Simulation summary

[r2SCAN] FePt₆Tm(112) slab in #123: specific surface energy = 1.8 J/m^2
[r2SCAN] copper(II) aluminate (CuAl₂O₄) in #141, (211)-oriented surface: specific surface energy = 1.7 J/m^2